{"formula": "orthorhombic TiIrSi2", "sg": "#31", "xc": "HSE06 hybrid DFT", "calculated VBM–CBM gap [eV]": 0.0}